DFT results

Q: What does DFT-HSE06 give for nitrogen vacancy near the interface of silicon (001) with Si4O5N2 (0.6 Å into the Si from interface 1, at a site bonded to 3 Si) (remark: one site in one model; the carrier is trapped on other atoms nearby; this method missed its lab check)?
A: The vertical level above valence band of Si (charge +1 to 0) is 0.34 eV, the relaxation energy after the vertical transition (charge +1 to 0) is 0.27 eV and the mass-weighted displacement ΔQ between the charge states (+1/0) is 2.4 amu^½ Å.

Q: What does LC-ωPBE-D3(BJ)/SMD//B3LYP-D4 give for Si–O scission in SiO2 by F⁻(aq) with NH4⁺(aq) (cluster model: Si(OSiH3)2(OH)-OSiH3) (3 further explicit waters, etchant at 1 mol/L, its parts already together, associative path) (remark: this method missed its lab check)?
A: The Gibbs energy of the reactant complex relative to the separated reactants (25 °C) is 19.5 kJ/mol, the Gibbs energy of the first transition state relative to the separated reactants (Si-F forms, 25 °C) is 47.1 kJ/mol, the Gibbs energy of the intermediate relative to the separated reactants (adduct, 25 °C) is 31.4 kJ/mol, the Gibbs energy of the second transition state relative to the separated reactants (Si-O breaks, 25 °C) is 75.3 kJ/mol and the Gibbs energy of the product complex relative to the separated reactants (25 °C) is 30.8 kJ/mol.